First-principles data

Task: estimate the DFT-LDA result for Ge₃Si₂C (I4̄m2).
Answer: heat of formation 0.40 eV atom⁻¹

Task: estimate the WC result for CrCu5 (Cmmm) (remark: doubtful: it includes the strain energy of another functional's geometry).
Answer: heat of formation 0.15 eV atom⁻¹